First-principles data

1. low-density a-InGaZnO4 model with ρ = 4.75 g·cm⁻³, O atom (bonded to 1 In, 1 Ga and 1 Zn; 3.04 Å from the defect) at an O vacancy holding one H (charge -1; as H on metal; the missing O was bonded to 2 In, 1 Ga and 1 Zn; nearest metals In at 1.7 Å, Ga at 2.0 Å, In at 2.4 Å, Zn at 2.7 Å and Zn at 3.4 Å): LAK on r2SCAN geometries (remark: such values missed their lab check; a learned potential made the glass; it may ionize in a larger cell; metals trap two of the electrons, and in HSE06 such forms are almost never as stable as charge +1) quadrupole coupling C_Q of ¹⁷O 5.41 MHz